With ωB97M-V//PBE0-D3(BJ), we obtain for the gas-phase reaction InBr3(py) → InBr3 + pyridine (py: pyridine) (remark: this method missed its lab check) a bond dissociation energy at 298 K (as an enthalpy) of 127.3 kJ mol⁻¹, a ΔGr at 298 K and 1 bar of 82 kJ mol⁻¹, a ΔGr at 500 K and 1 bar of 48 kJ mol⁻¹ and a ΔGr at 700 K and 1 bar of 14 kJ mol⁻¹.